Np1 S4 Tl4 [C2/m] was studied in r²SCAN+rVV10, where its electron effective mass along the b axis equals 3.0 m0, its effective mass m_n* for electrons 7° away from [101̄] equals 8.0 m0 and its effective mass m_n* for electrons 11° away from [101] equals 9.9 m0.